First-principles data

Compound; Symmetry; System; Method; Remark; Result
tetragonal Nb2Co3NiSi4 (niobium cobalt nickel silicide); P-4m2, no. 115; -; r²SCAN; -; magnetic moment 0.1 μB/atom
NpRh2Ge2; I4/mmm; -; HSE06; -; calculated band gap 0.0 eV
tetragonal Tl2NiCl5 (thallium nickel chloride); I4mm, no. 107; -; HISS; -; volume per atom 29 Å³/atom
tetragonal intermetallic Ta4VCr5; P4/mmm, no. 123; -; PBEsol; -; frequency of the lowest Γ-point optical mode (negative values denote imaginary frequencies) 36.15 1/cm
monoclinic RuGe (ruthenium germanide); C2/m, no. 12; -2% [001] uniaxial strain; PBEsol; -; longest Ru–neighbour distance in the first coordination sphere 2.896 Å
triclinic MgCd2Zn2O5 (magnesium cadmium zinc oxide); P1, no. 1; -2% (001) biaxial strain; PBEsol; doubtful: it relaxed to a cell whose proportions differ from the given one's by over 8%; me* 0.11 m_e
orthorhombic CuTiF6 (copper titanium fluoride); Immm, no. 71; in the unit cell of CuZrF6; PBEsol; -; "electronic density of states near the Fermi level (within about 0.2 eV) 0.498 states/eV per atom; spin polarization P close to the Fermi level -100 %; largest on-site spin moment 0.775 μB"
Al5NAs2Sb2; R3m; on the lattice of Ga5NAs2Sb2; r²SCAN; -; electronic density of states near the Fermi level (within about 0.2 eV) 0.087 states/eV per atom
rhombohedral CO2; R-3c, no. 167; -; LDA; -; calculated band gap 7.2 eV
tetragonal intermetallic Pd4CoNi4; I4/mmm, no. 139; -; HSE06; -; "electronic density of states near the Fermi level (within about 0.2 eV) 0.286 states/eV per atom; spin polarization P close to the Fermi level -28.76 %; largest on-site spin moment 2.365 μB"
rhombohedral PbHg3Te4 (lead mercury telluride); R3m, no. 160; -; PET-OMAD-S (machine-learned potential); without LO-TO splitting; ω_max(Γ) 134 1/cm
tetragonal intermetallic TiCo2Sn; P4/mmm, no. 123; -1% (001) biaxial strain; r²SCAN; -; frequency of the lowest Γ-point optical mode (negative values denote imaginary frequencies) 137.8 1/cm